According to GGA-PBEsol, SnGe4Si7 (Cm) has a minimum first-shell coordination distance d_min of Si of 2.337 Å and a largest Si–ligand distance in the first coordination shell of 2.554 Å.

According to r²SCAN, X2-Y2SiO5 (C2/c) has a minimum first-shell coordination distance d_min of Si of 1.617 Å and a largest Si–ligand distance in the first coordination shell of 1.646 Å.